{"formula": "α-quartz O2Si", "sg": "P3221, No. 154", "case": "point defect Li_i, defect charge 0, electron spin 1/2, point symmetry ~C1", "xc": "DFT-HSE06", "remark": "this charge is never the stable one; its structure isn't quite that of the measured centre", "total lithium spin population [electrons]": 0.01, "total oxygen spin population [electrons]": 0.44, "total silicon spin population [electrons]": 0.55}